DFT results

With Boltzmann equation in PET-MAD, on a structure that the potential relaxed and DFT didn't, we obtain for K2Li2TiSe4 (space group P42/mcm) (temperature: 300) a coherence (tunnelling) conductivity normalised to total κ_L at 300 K (BTE, MLIP force constants) of 21 %, a four-phonon scattering rate normalized to the total rate for heat-carrying phonons at 300 K (BTE with MLP force constants) of 18 % and a thermal-conductivity-weighted median phonon mean free path at 300 K from the BTE with a machine-learning interatomic potential of 6.4 nm.
Calculations on BaNiO2 (space group Cmcm) (temperature: 300) with Boltzmann equation in PET-MAD, on a structure that the potential relaxed and DFT didn't yield a coherence (tunnelling) conductivity normalised to total κ_L at 300 K (BTE, MLIP force constants) of 3 %, a four-phonon scattering rate normalized to the total rate for heat-carrying phonons at 300 K (BTE with MLP force constants) of 14 % and a thermal-conductivity-weighted median phonon mean free path at 300 K from the BTE with a machine-learning interatomic potential of 10.6 nm.
With Boltzmann equation in PET-MAD, on a structure that the potential relaxed and DFT didn't, we obtain for osmium diphosphide (space group P2₁/m) (temperature: 300) a coherence (tunnelling) conductivity normalised to total κ_L at 300 K (BTE, MLIP force constants) of 0.0 %, a four-phonon scattering rate normalized to the total rate for heat-carrying phonons at 300 K (BTE with MLP force constants) of 3 % and a thermal-conductivity-weighted median phonon mean free path at 300 K from the BTE with a machine-learning interatomic potential of 192.9 nm.
Calculations on KSb (space group P2₁2₁2₁) (temperature: 300) with Boltzmann equation in PET-MAD, on a structure that the potential relaxed and DFT didn't yield a coherence (tunnelling) conductivity normalised to total κ_L at 300 K (BTE, MLIP force constants) of 24 %, a four-phonon scattering rate normalized to the total rate for heat-carrying phonons at 300 K (BTE with MLP force constants) of 11 % and a thermal-conductivity-weighted median phonon mean free path at 300 K from the BTE with a machine-learning interatomic potential of 9.2 nm.
With Boltzmann equation in PET-MAD, on a structure that the potential relaxed and DFT didn't, we obtain for Ba3PbS (space group Pnma) (temperature: 300) a coherence (tunnelling) conductivity normalised to total κ_L at 300 K (BTE, MLIP force constants) of 13 %, a four-phonon scattering rate normalized to the total rate for heat-carrying phonons at 300 K (BTE with MLP force constants) of 17 % and a thermal-conductivity-weighted median phonon mean free path at 300 K from the BTE with a machine-learning interatomic potential of 13.3 nm.
Calculations on barium hexafluoroplatinate (space group R-3) (temperature: 300) with Boltzmann equation in PET-MAD, on a structure that the potential relaxed and DFT didn't yield a coherence (tunnelling) conductivity normalised to total κ_L at 300 K (BTE, MLIP force constants) of 6 %, a four-phonon scattering rate normalized to the total rate for heat-carrying phonons at 300 K (BTE with MLP force constants) of 17 % and a thermal-conductivity-weighted median phonon mean free path at 300 K from the BTE with a machine-learning interatomic potential of 11.2 nm.
Calculations on LaThN₂Br (space group P3m1) (temperature: 300) with Boltzmann equation in PET-MAD, on a structure that the potential relaxed and DFT didn't yield a coherence (tunnelling) conductivity normalised to total κ_L at 300 K (BTE, MLIP force constants) of 1 %, a four-phonon scattering rate normalized to the total rate for heat-carrying phonons at 300 K (BTE with MLP force constants) of 10 % and a thermal-conductivity-weighted median phonon mean free path at 300 K from the BTE with a machine-learning interatomic potential of 41.3 nm.
With Boltzmann equation in PET-MAD, on a structure that the potential relaxed and DFT didn't, we obtain for actinium chloride (space group P6₃/m) (temperature: 300) a coherence (tunnelling) conductivity normalised to total κ_L at 300 K (BTE, MLIP force constants) of 10 %, a four-phonon scattering rate normalized to the total rate for heat-carrying phonons at 300 K (BTE with MLP force constants) of 13 % and a thermal-conductivity-weighted median phonon mean free path at 300 K from the BTE with a machine-learning interatomic potential of 19.2 nm.
Calculations on CsNbTeO6 (space group Ima2) (temperature: 300) with Boltzmann equation in PET-MAD, on a structure that the potential relaxed and DFT didn't yield a coherence (tunnelling) conductivity normalised to total κ_L at 300 K (BTE, MLIP force constants) of 12 %, a four-phonon scattering rate normalized to the total rate for heat-carrying phonons at 300 K (BTE with MLP force constants) of 10 % and a thermal-conductivity-weighted median phonon mean free path at 300 K from the BTE with a machine-learning interatomic potential of 10.1 nm.
With Boltzmann equation in PET-MAD, on a structure that the potential relaxed and DFT didn't, we obtain for Rb2Pd3Te4 (space group Fddd) (temperature: 300) a coherence (tunnelling) conductivity normalised to total κ_L at 300 K (BTE, MLIP force constants) of 20 %, a four-phonon scattering rate normalized to the total rate for heat-carrying phonons at 300 K (BTE with MLP force constants) of 15 % and a thermal-conductivity-weighted median phonon mean free path at 300 K from the BTE with a machine-learning interatomic potential of 8.4 nm.
With Boltzmann equation in PET-MAD, on a structure that the potential relaxed and DFT didn't, we obtain for La2O2Se (space group I4/mmm) (temperature: 300) a coherence (tunnelling) conductivity normalised to total κ_L at 300 K (BTE, MLIP force constants) of 1 %, a four-phonon scattering rate normalized to the total rate for heat-carrying phonons at 300 K (BTE with MLP force constants) of 12 % and a thermal-conductivity-weighted median phonon mean free path at 300 K from the BTE with a machine-learning interatomic potential of 21.3 nm.
With Boltzmann equation in PET-MAD, on a structure that the potential relaxed and DFT didn't, we obtain for NaBaCl3 (space group Pnma) (temperature: 300) a coherence (tunnelling) conductivity normalised to total κ_L at 300 K (BTE, MLIP force constants) of 32 %, a four-phonon scattering rate normalized to the total rate for heat-carrying phonons at 300 K (BTE with MLP force constants) of 13 % and a thermal-conductivity-weighted median phonon mean free path at 300 K from the BTE with a machine-learning interatomic potential of 6.1 nm.